DFT results

DFT-r2SCAN run on ordered Mg0.4Hg0.6Te (I-4m2) finished: C33 = 47.63 GPa, C44 = 19.25 GPa, ν_H = 0.343, longitudinal wave velocity of the polycrystalline aggregate = 3.050 km s⁻¹, shear sound speed (polycrystalline) = 1.493 km s⁻¹, Debye temperature (elastic) = 152.9 K
PET-MAD-S 1.6 (machine-learned potential) run on InB4N5 (Imm2) finished: ΔE_f = -0.72 eV atom⁻¹
DFT-r2SCAN run on Hf4AuIn3 (I4/mmm) finished: electronic density of states near the Fermi level (within about 0.2 eV) = 0.654 states/eV per atom
vdW-DF-C09 run on ordered Cd0.5Hg0.5Se (R-3m) finished: electronic density of states near the Fermi level (within about 0.4 eV) = 0.382 states/eV per atom
HSE06+D3 run on PdN2F14 (I4/m), (001) in-plane biaxial strain of +4.5%, no out-of-plane cell relaxation finished: computed minimum direct band gap = 4.729 eV, energy relative to the unstrained structure = 2.822 meV atom⁻¹, mean in-plane normal stress in the tension-positive convention = 1.490 GPa
DFT-r2SCAN run on Mo4RhPt (F-43m) finished: mean atomic volume = 15.7 Å³ per atom
DFT-r2SCAN run on iron thioindate (I-4), (110) in-plane biaxial strain of -1.5%, no out-of-plane cell relaxation finished: net magnetization = 0.57 Bohr magnetons per atom
PET-MAD-S 1.6 (machine-learned potential) run on La2NTeF (C2/m) finished: mean atomic volume = 23.5 Å³ per atom
r2SCAN+rVV10 run on Sn4H8N2S2 (C2/c) finished: average electron effective mass = 0.67 m_e
DFT-PBEsol run on Hf2PtSi2 (C2/m) finished: mean atomic volume = 16.4 Å³ per atom
AM05 run on manganese distannide (I4/mcm), magnetic configuration: parallel finished: computed bandgap energy = 0.00 eV
DFT-PBEsol run on RuIrNi4Si6 (Pmm2) (remark: without LO-TO splitting) finished: ω_max(Γ) = 428 1/cm
SevenNet-l3i5 (machine-learned potential) run on Ti2N2S (Cmc21), uniaxial strain ∥ [001]: +2% finished: energy relative to the unstrained structure = 1.234 meV atom⁻¹, tension-positive uniaxial stress = 1.109 GPa
MVS run on KBiTi2O6 (R3) finished: median photon energy of the optical transitions = 6.523 eV
DFT-PBEsol run on ordered Hg0.4Mg0.6Se (R3m) finished: computed bandgap energy = 0.17 eV
r2SCAN-L run on W4Ir2PtAg (Pmm2), under biaxial strain of +0.5% in the (001) plane finished: electronic density of states near the Fermi level (within about 0.2 eV) = 0.526 states/eV per atom
HSE06+D3(BJ) run on C26H12S8 (P-1), external pressure of 2 GPa finished: computed bandgap energy = 1.79 eV
PET-MAD-S 1.6 (machine-learned potential) run on Sc2Hg3Sb4 (P-43m), uniaxial strain ∥ [110]: +3.6% finished: mean atomic volume = 32.6 Å³ per atom
DFT-r2SCAN run on V6GaRh (Pm-3) finished: electronic density of states near the Fermi level (within about 0.2 eV) = 0.981 states/eV per atom
HLE17 run on MgSnSeTe (P63mc) finished: reciprocal of the direction-averaged inverse hole effective mass = 0.599 m_e
DFT-PBEsol run on Zr2W3TiC6 (P4mm), under biaxial strain of +1% in the (100) plane finished: electronic density of states near the Fermi level (within about 0.4 eV) = 0.374 states/eV per atom, energy relative to the unstrained structure = 3.478 meV atom⁻¹, mean in-plane normal stress in the tension-positive convention = 5.414 GPa
vdW-DF run on Rh2Pt3 (R-3m) (remark: doubtful: it includes the strain energy of another functional's geometry) finished: ΔE_f = 0.04 eV atom⁻¹
PET-OMat-S (machine-learned potential) run on Fe3Cu4 (R3), under biaxial strain of +4.5% in the (10-10) plane finished: mean atomic volume = 12.4 Å³ per atom
MS2 run on VSi (P213) (remark: doubtful: it includes the strain energy of another functional's geometry) finished: ΔE_f = -0.37 eV atom⁻¹
MACE-MPA-0 (machine-learned potential) run on NbIr2Ru (Cmcm) finished: isotropic shear modulus μ (Hill approximation) = 162.7 GPa, aggregate Young's modulus Y (VRH) = 421.4 GPa, ν_H = 0.295, longitudinal wave velocity of the polycrystalline aggregate = 5.923 km s⁻¹, shear sound speed (polycrystalline) = 3.192 km s⁻¹, Debye temperature (elastic) = 429.8 K
DFT (LDA) run on Sc4CoCu3 (P4/mmm), under biaxial strain of -2.4% in the (001) plane (remark: doubtful) finished: maximum local spin moment = 0.215 μ_B, energy relative to the unstrained structure = 7.149 meV atom⁻¹
DFT-HSE06 run on Ba2ScAuSe6 (Fm-3m) finished: computed bandgap energy = 0.00 eV
GAM run on AgNi2IO6 (R3), -2% biaxial strain in the (0001) plane (remark: not the ground state) finished: net magnetization = 0.40 Bohr magnetons per atom
DFT-HSE06 run on MnFeAu4Ga2 (P4/mmm) finished: net magnetization = 0.96 Bohr magnetons per atom
AM05 run on Ca2LuSbO6 (C2/m) finished: average electron effective mass = 0.40 m_e
DFT-HSE06 run on Nb2FeZn (P4/mmm) finished: computed bandgap energy = 0.00 eV
DFT-r2SCAN run on MgCo2BiO6 (R3), under biaxial strain of -3% in the (0001) plane finished: out-of-plane strain ε_⊥ for the (0001) orientation = 3.512 %